| Compound | Space group | System | Theory | Remark | Result |
|---|---|---|---|---|---|
| CuSi | Immm | at 10 GPa | r2SCAN | - | density of states within about 0.2 eV of the Fermi level 0.228 states/eV per atom |
| MgCd3Hg2Te6 (magnesium cadmium mercury telluride) | P3m1, trigonal | +1.2% strain applied along the [1-100] axis | r2SCAN | without LO-TO splitting | highest zone-center phonon 259 cm⁻¹ |
| TaNi2Pb intermetallic | Fm-3m, cubic | - | r2SCAN | - | calculated band gap 0.00 eV |
| Ba3Zr2PbO9 | P-3m1 | -0.75% biaxial strain in the (0001) plane | r2SCAN | - | lattice constant a 5.935 Å; lattice constant c 7.368 Å; density 6.986 g/cm³; mean distance to the nearest neighbour 2.265 Å; shortest distance from O to its first shell of neighbours 2.081 Å; longest distance from O to its first shell of neighbours 2.149 Å |
| Cd5 Hg1 Se4 Te2 | P3m1, trigonal | +4.5% strain applied along the [11-20] axis | GAM | without LO-TO splitting | highest zone-center phonon 169 cm⁻¹ |
| SrBi2S6 (strontium bismuth sulfide) | P-31m, trigonal | -1% strain applied along the [1-100] axis | mBEEF | - | volume 28.5 Å³ per atom |
| W2Co intermetallic | Fmmm, orthorhombic | - | PET-OMAD-S (machine-learned potential) | - | volume 13.8 Å³ per atom |
| CaLaS2 | R-3m | - | PBEsol | - | elastic Debye temperature 359.7 K |